Sc₂S₃ [Fddd, No. 70], uniaxial [001] strain of +0.8%; DFT (PBEsol); calculated band gap E_g: 0.81 eV [measured: unstrained Sc2S3 (Fddd): band gap 2.78 eV]
GeP₂O₆F₂ [P3̄, No. 147]; DFT (LDA); calculated band gap E_g: 5.06 eV